compound & symmetry & theory & 300 K resistivity of 8-nm-wide square nanowires calculated with the r²SCAN functional [μΩ·cm] \\
\hline
Ru3GaGe2 & P-3m1 & r2SCAN & 22.1 \\
Y4Mg3Ir2 & P2/m & r2SCAN & 54.4 \\
Nb5Sb4 & I4/m & r2SCAN & 61.2 \\
Hf4N3 & R-3m & r2SCAN & 43.6 \\
Hf2CBi & R-3m & r2SCAN & 28.0 \\
La3Os & Pnma & r2SCAN & 516.5 \\
Ca2Au6Ge3 & R-3c & r2SCAN & 86.3 \\
NaBa4Cd3 & P4/mmm & r2SCAN & 69.6 \\
Hf2N & Pnnm & r2SCAN & 24.5 \\